{"compound": "methylated amorphous SiO2 (a model of SiOCH), with 2.8 Si-CH3 and 1.4 OH per nm², carrying the product of O-H* + RuCpEt(CO)2 → O-RuEt(CO)2* + CpH", "system": "reaction RuEt(CO)2* + H2 → RuH(CO)2* + C2H6, 1.45 nm² cell, gas at 10 Pa", "method": "transition-state theory on ωB97M-V//r2SCAN+rVV10", "remark": "not checked against measurements; one patch of a glass that a learned potential made; the slab may have a lower form", "log10(k_−1/s⁻¹) for the reverse step at 250 °C": 3.9, "decadic logarithm of the rate constant for release of the gaseous product from the surface in s⁻¹ at 250 °C": 12.7, "log10 of the reaction probability per surface collision at 250 °C": -1.6}
{"compound": "bare Ru(0001)", "system": "reaction Ru(EtCp)2 → C14H17Ru* + H* (by C-H scission; Ru(EtCp)2 = bis(ethylcyclopentadienyl)ruthenium) at a full inhibitor layer of 1,2-ethanedithiol (bound by ethanedithiol → C2H5S2* + ½ H2; 3.2 per nm²), 1.57 nm² cell, gas at 10 Pa", "method": "transition-state theory on r2SCAN+rVV10", "remark": "not checked against measurements; other bonds change too; the inhibitors move aside, over an unknown barrier; with estimated vibrations", "log10(k_−1/s⁻¹) for the reverse step at 250 °C": 10.5}